Q: What does transition-state theory on optB88-vdW//r2SCAN+rVV10 give for the reaction MeSO3H → O3SMe* + H* (by O-H scission, opening one of the surface's Si-O bonds; MeSO3H = methanesulfonic acid) on a-SiO2 (4.1 OH/nm²) (1.45 nm² cell, gas at 10 Pa) (remark: r2SCAN+rVV10 missed its lab check on sticking probabilities; a lower path may exist; one patch of a glass that a learned potential made; the slab has a lower form; with estimated vibrations)?
A: The log10(k/s⁻¹) from the adsorbed state at 250 °C is -1.5.

Q: What does transition-state theory on HSE06-D3(BJ)//r2SCAN+rVV10 give for the reaction N-H* + HfI4 → N-HfI3* + HI at a full inhibitor layer of acetylacetone (enol) (bound by Hacac + NH2* → C5H7O2* + NH3; 3.4 per nm²), less one molecule per cell, on non-crystalline Si3N4 with 4.3 surface NH2 and 4.3 surface NH per square nanometer (1.16 nm² cell, gas at 10 Pa) (remark: not checked against measurements; from a constrained structure, not a true saddle; its edge-sharing tetrahedra may be unusually reactive; one patch of a glass that a learned potential made; the slab has a lower form; with estimated vibrations)?
A: The log10(k/s⁻¹) from the adsorbed state at 250 °C is -14.5.